gas-phase dissociative electron attachment e⁻ + SeCl(OEt) → SeCl + OEt⁻ | B2GP-PLYP-D3(BJ)//ωB97X-D3(BJ) (remark: not checked against measurements) | reaction threshold energy from thermochemistry at 0 K 0.74 eV
cubic copper in Fm3̄m, Cu-site As at the (111) ESF | r²SCAN (remark: this method missed its lab check) | change in fault energy per 1% of sites, estimated for a dilute random solid solution -13.2 mJ/m²
Te-site Sn in free-standing 2H-MoTe₂ single layer | HSE06 (remark: the defect holds the carrier little better than the perfect sheet does; such values missed their lab check) | charge-state transition level (1-/2-) referenced to the VBM 1.64 eV | charge-state transition level (1-/2-) under the CBM -0.07 eV | ε(-1/-2) vs. vacuum -3.58 eV
the reaction Al(CH3)3Cl* → Al(CH3)2Cl* + CH3* on Al/Ir-terminated IrAl(110) | RPBE//rev-vdW-DF2 | reaction barrier measured from the adsorbed reactant 0.04 eV
α-quartz SiO2(0001) with 9.7 F per nm², band of the Si-F stretch of F bonded to Si (the higher in wavenumber of 2 such; one mode per cell), supercell cross-section 1.4 nm² | PBEsol | mean bond distance of the stretching bonds 1.574 Å
gas-phase dissociation B(CH2Ph)Cl2⁺ → BCl2 + CH2Ph⁺ | ωB97M-V//ωB97X-D3(BJ) (remark: not checked against measurements) | E_diss at 0 K 2.58 eV
gas-phase reaction BiH2(NCO) → BiH2 + NCO | a collision-limit estimate on PBE0-D3(BJ) (remark: not checked against measurements) | log10 k∞ (s⁻¹), upper bound, 200 °C -13.3 | log10 k∞ (s⁻¹), upper bound, 300 °C -7.9 | log10 k∞ (s⁻¹), upper bound, 400 °C -4.1
self-supporting (100)-cut sheet of tetragonal anatase (I41/amd) TiO₂ made up of 8 layers of cations, 2×1 cell, with 4 × (O replaced by 2 F) on each face per 72 Å² cell | r²SCAN+rVV10 (remark: not checked against measurements) | effective coordination number in cation layer 1 from the surface, averaged over both faces 5.5 | effective coordination number in cation layer 2 from the surface, averaged over both faces 5.9 | effective coordination number in cation layer 3 from the surface, averaged over both faces 5.9 | effective coordination number in cation layer 4 from the surface, averaged over both faces 6.0